Computed values

formula; symmetry; system; method; remark; result
Ga8BiAs7; F-43m; -; DFT-r2SCAN; -; bulk modulus 67 GPa
Ti3Ru6AlGe2; Immm; (011) surface; DFT-r2SCAN; -; work function 3.66 eV
Ba2Ca3Si2N6; C2/m; (001) surface; DFT-r2SCAN; -; surface energy 0.71 J/m²
InIrSb; No. 216; -; DFT-r2SCAN; -; magnetic moment 0.00 μB per atom
antiperovskite InLa3N; No. 221; -; DFT-r2SCAN; -; formation energy -1.04 eV per atom
Sn2MgCa2Li2Te6; No. 160; -; G0W0 from r2SCAN (with r2SCAN's spin-orbit coupling added); -; "computed least direct gap by G0W0 with spin-orbit coupling 1.25 eV; computed excess of the least direct gap over the band gap by G0W0 with spin-orbit coupling 0.00 eV"
Ni11Au6Si; P-3; -; DFT-r2SCAN; the magnetic order is undecided; "largest atomic moment 0.78 μB; magnetisation 0.33 T; size of the spin polarisation at Fermi level 53 %; lead of parallel spins over the best other order 1 meV per magnetic atom"
Cd6Cs4S9; No. 1; -; G0W0 with spin-orbit coupling; -; computed band gap 3.34 eV
W2Si3; No. 139; -; DFT-r2SCAN; -; volume 13.7 Å³ per atom
Cu2BiO4; No. 88; -; r2SCAN+U+rVV10; -; "largest atomic moment 0.63 μB; magnetisation 0.00 T"
CdSr2S2F2; No. 137; -; G0W0 with spin-orbit coupling; -; computed band gap 4.12 eV
La4Ni2O9; P42/nnm; -; DFT-r2SCAN; -; magnetic moment 0.00 μB per atom
Al3Gd2NaSi2O12; No. 142; -; DFT-HSE06; -; computed least direct gap 5.77 eV
GaGeTe; R-3m; -; the RPA on parting layers (on PBEsol's orbitals, with r2SCAN+D4's spacing and relaxation); -; exfoliation energy by the RPA 14.4 meV/Å²
OsMg17S18; No. 123; -; r2SCAN+rVV10; -; computed band gap 0.13 eV
GaRhTeO6; P42nm; -; DFT-r2SCAN; -; "density 6.87 g/cm³; energy above competing phases -8 meV/atom; cohesive energy 4.41 eV/atom"